First-principles data

Crystal & Symmetry & Case & Functional & Calculated bandgap [eV] & observed \\
\hline
HfZrSe4 & P2/m & - & hybrid DFT (HSE06) & 0.7 & - \\
Mo4Se7S & R3m & sheet, 2 layers & rev-vdW-DF2 & 1.1 & - \\
BPS2O2 & C2, #5 & - & RPBE & 2.8 & - \\
WAsI & Pm & - & DFT (r2SCAN) & 0.0 & - \\
VScB2 & Pmn2_1, #31 & (1 0 0) slab, 9.2 Å film & DFT (PBEsol) & 0.0 & - \\
Al2Ga2InP5 & R3m, #160 & (11-20) slab, 3.9 Å film & vdW-DF2 & 2.1 & - \\
zinc-blende SiGe & F-43m & - & HSE06@PBE & 1.1 & Si0.5Ge0.5 (alloy, amorphous): optical gap 1.45 eV (film, hydrogenated a-Si,Ge:H, about 50 at.% Ge, glow discharge, Tauc plot) \\
Fe3Ni2 & Immm & (001) surface, 6.6 Å film & DFT (PBE) & 0.0 & - \\